Calculated properties

We ran rev-vdW-DF2 on atomic C adsorbed on Mo(110) precovered with 10.7 O per nm² (1.12 nm² cell) (remark: the layer has a lower arrangement that the search missed) and found that its smallest bond length between C of the adsorbate and Mo of the surface is 1.98 angstrom.